Within the Bethe-Salpeter equation (on r2SCAN's bands), Rb₂Se₂O₅ (space group C222₁, No. 20) is found to have a BSE binding energy of the lowest singlet exciton of 1.097 eV, an energy of the first bright exciton relative to the lowest singlet exciton of 0.000 meV, a splitting between the lowest singlet and the first non-dark singlet of 0.000 meV, a total oscillator strength of the lowest bright exciton of 1.26 per nm³, an oscillator strength f of the lowest-energy bright exciton, maximized over light polarization of 3.8 per nm³ and an exciton singlet–triplet splitting of 610.3 meV. Al₂Te₄O₁₁ (space group P2₁/c, No. 14) was studied in r2SCAN, where its G-modulus equals 42 GPa and its Young's modulus equals 103 GPa.